{"formula": "low-k organosilicate glass (SiCOH) with a 1:3 CH3:Si ratio (Si₃₀C₁₀O₅₅H₃₀ supercell)", "case": "reaction Si-O + CH3OH → Si-OCH3 + H-O of one molecule with one Si-O bond, for one representative 1.64 Å Si–O bond, attacked Si coordinated by 3 O and 1 C, leaving O by 2 Si, Si–O–Si angle 132°", "xc": "transition-state theory on r2SCAN+rVV10", "remark": "not checked against measurements; the glass is a bond-switching model; no tunnelling or back reaction", "log10 of the attempt frequency in s⁻¹ at 900 °C, including the zero-point energy factor": 11.8}
{"formula": "amorphous SiO₂ structure of typical density obtained via bond-switching moves", "case": "reaction Si-O + HBr → Si-Br + H-O of one molecule with one Si-O bond, representative scissile bond of 1.61 Å, attacked Si center 4-fold coordinated by O, departing O 2-fold by Si with a bond angle of 146°", "xc": "transition-state theory on r2SCAN+rVV10", "remark": "not checked against measurements; the glass is a bond-switching model; the attacked bond doesn't fully break; no tunnelling or back reaction", "log10 of the attempt frequency in s⁻¹ at 25 °C, including the zero-point energy factor": 12.3, "log10 rate coefficient (s⁻¹, molecule already at the bond, 400 °C)": 4.8, "log₁₀ of the pseudo-first-order rate constant per bond in s⁻¹, in equilibrium with gas at 1 bar and 400 °C": -11.8, "log10 of the attempt frequency in s⁻¹ at 400 °C, including the zero-point energy factor": 12.3, "log10 rate coefficient (s⁻¹, molecule already at the bond, 900 °C)": 8.0, "log₁₀ of the pseudo-first-order rate constant per bond in s⁻¹, in equilibrium with gas at 1 bar and 900 °C": -4.8}
{"formula": "amorphous-phase GeSe₂", "case": "reaction Ge-Se + H2S → Ge-SH + H-Se of one molecule with one Ge-Se bond, one bond selected for low E_product, r = 2.38 Å, θ(Ge–Se–Ge) = 81°, nearest neighbors of attacked Ge: 4 Se, of leaving Se: 2 Ge", "xc": "transition-state theory on r2SCAN+rVV10", "remark": "not checked against measurements; a learned potential made the glass; no tunnelling or back reaction", "log10 of the attempt frequency in s⁻¹ at 25 °C, including the zero-point energy factor": 12.1, "log10 rate coefficient (s⁻¹, molecule already at the bond, 400 °C)": 2.2, "log₁₀ of the pseudo-first-order rate constant per bond in s⁻¹, in equilibrium with gas at 1 bar and 400 °C": -1.6, "log10 of the attempt frequency in s⁻¹ at 400 °C, including the zero-point energy factor": 11.6, "log10 rate coefficient (s⁻¹, molecule already at the bond, 900 °C)": 6.0, "log₁₀ of the pseudo-first-order rate constant per bond in s⁻¹, in equilibrium with gas at 1 bar and 900 °C": 1.3}
{"formula": "borophosphosilicate glass with three B and two P to 14 Si (modelled as Si28B6P4O75)", "case": "reaction B-O + HBr → B-Br + H-O of one molecule with one B-O bond, at one 1.38 Å bond picked for a low transition state, with the attacked B bonded to 3 O, and the leaving O to 1 B and 1 Si at an angle of 127° to the bond", "xc": "transition-state theory on r2SCAN+rVV10", "remark": "not checked against measurements; the glass is a bond-switching model; no tunnelling or back reaction", "log10 of the attempt frequency in s⁻¹ at 900 °C, including the zero-point energy factor": 12.5}
{"formula": "amorphous-phase SrTiO₃", "case": "reaction Ti-O + H2 → Ti-H + H-O of one molecule with one Ti-O bond, at one 1.8 Å bond picked as typical, with the attacked Ti bonded to 4 O, and the leaving O to 1 Ti and 4 Sr at angles of 83°, 86°, 106° and 120° to the bond", "xc": "transition-state theory on r2SCAN+rVV10", "remark": "not checked against measurements; a learned potential made the glass; other bonds change too; reducing the cations instead may be far more favourable; the attacked bond doesn't fully break; no tunnelling or back reaction", "log10 of the attempt frequency in s⁻¹ at 25 °C, including the zero-point energy factor": 12.6, "log10 of the attempt frequency in s⁻¹ at 400 °C, including the zero-point energy factor": 12.2, "log10 of the attempt frequency in s⁻¹ at 900 °C, including the zero-point energy factor": 12.0}
{"formula": "organosilicate glass (SiCOH) with one methyl group to each Si (modelled as Si22C22O33H66)", "case": "reaction Si-O + CH3OH → Si-OCH3 + H-O of one molecule with one Si-O bond, at one 1.63 Å bond picked for a low product, with the attacked Si bonded to 4 O, and the leaving O to 2 Si at an angle of 128° to the bond", "xc": "transition-state theory on r2SCAN+rVV10", "remark": "not checked against measurements; the glass is a bond-switching model; no tunnelling or back reaction", "log10 of the attempt frequency in s⁻¹ at 900 °C, including the zero-point energy factor": 12.6}
{"formula": "silicon-rich hydrogenated amorphous silicon nitride (SiN:H) with 13% H (modelled as Si52N56H16)", "case": "reaction Si-Si + H2 → Si-H + H-Si of one molecule with one Si-Si bond, at one 2.37 Å bond picked as typical, with the attacked Si bonded to 1 H, 2 N and 1 Si, and the leaving Si to 2 N and 2 Si at angles of 105°, 115° and 124° to the bond", "xc": "transition-state theory on r2SCAN+rVV10", "remark": "not checked against measurements; the glass is a bond-switching model; other bonds change too; the highest of 2 saddles; rough, as the saddle's unstable mode wasn't resolved; a higher saddle may lie on the way; no tunnelling or back reaction", "log10 of the attempt frequency in s⁻¹ at 900 °C, including the zero-point energy factor": 13.1}
{"formula": "amorphous ZrSiO4", "case": "reaction Si-O + H2 → Si-H + H-O of one molecule with one Si-O bond, at one 1.65 Å bond picked as typical, with the attacked Si bonded to 4 O, and the leaving O to 1 Si and 2 Zr at angles of 98° and 139° to the bond", "xc": "transition-state theory on r2SCAN+rVV10", "remark": "not checked against measurements; a learned potential made the glass; includes the molecule's move from another atom, where it may react more easily; the attacked bond doesn't fully break; no tunnelling or back reaction", "log10 of the attempt frequency in s⁻¹ at 25 °C, including the zero-point energy factor": 13.3, "log10 of the attempt frequency in s⁻¹ at 400 °C, including the zero-point energy factor": 12.9, "log10 of the attempt frequency in s⁻¹ at 900 °C, including the zero-point energy factor": 12.7}
{"formula": "amorphous GeS2", "case": "reaction Ge-S + HBr → Ge-Br + H-S of one molecule with one Ge-S bond, at one 2.21 Å bond picked as typical, with the attacked Ge bonded to 4 S, and the leaving S to 2 Ge at an angle of 98° to the bond", "xc": "transition-state theory on r2SCAN+rVV10", "remark": "not checked against measurements; a learned potential made the glass; leaves out any barrier to the bond's final parting; no tunnelling or back reaction", "log10 of the attempt frequency in s⁻¹ at 900 °C, including the zero-point energy factor": 12.8}
{"formula": "amorphous-phase Al₂SiO₅", "case": "reaction Al-O + NH3 → Al-NH2 + H-O of one molecule with one Al-O bond, local geometry of one site selected for a low transition state: Al–O 1.7 Å, Al–O–Al 126°, 4 O nearest neighbours at the attacked Al, 2 Al at the leaving O", "xc": "transition-state theory on r2SCAN+rVV10", "remark": "not checked against measurements; a learned potential made the glass; other bonds change too; includes the molecule's move from another atom, where it may react more easily; the attacked bond doesn't fully break; no tunnelling or back reaction", "log10 of the attempt frequency in s⁻¹ at 25 °C, including the zero-point energy factor": 15.6, "log10 of the attempt frequency in s⁻¹ at 400 °C, including the zero-point energy factor": 14.2, "log10 of the attempt frequency in s⁻¹ at 900 °C, including the zero-point energy factor": 13.9}